DFT results

At the r2SCAN+rVV10 level, trigonal MgSb4Te4 (P-3m1, trigonal) shows a heat of formation of -0.28 eV atom⁻¹.
According to DFT (PBEsol), WNi2B2 (C2/m) has a rigidity modulus of 138.6 GPa and a modulus of elasticity of 359 GPa.